First-principles data

crystal	space group	case	method	result	expt.
CdI2-type hafnium disulfide	-	ε_[1-100] = -2%, uniaxial	HSE06@PBE	calculated energy band gap 1.66 eV	unstrained HfS2 (P-3m1): band gap = 1.96 eV
HfO2	P42/nmc	-	DFT (PBE)	ΔE vs. fluorite phase -34.38 meV atom⁻¹	-